Calculations on InLi5O4 (P2/m) with DFT (PBEsol) yield a volume of 9 Å³ per atom. Calculations on BaBr6Ca2 (P-31m) with DFT (PBEsol) yield a volume of 36 Å³ per atom.